First-principles data

We ran TASK on an O vacancy next to 2 substitutional N on 2 neighboring O sites, near the interface of amorphous HfO₂ on amorphous InGa₃Zn₂O₈ (distance from interface 1 into the amorphous HfO₂: 0.2 Å) (remark: one site in one model; the glass itself may hold the carrier; includes a wider rearrangement of the stack; the defect moves or rebonds away from this site; a nearby site is lower; a lower state of another sort isn't counted; the same calculation in HSE06 missed its lab check) and found that its transition level above valence band of amorphous InGa3Zn2O8 (+5/+3) is 0.74 eV.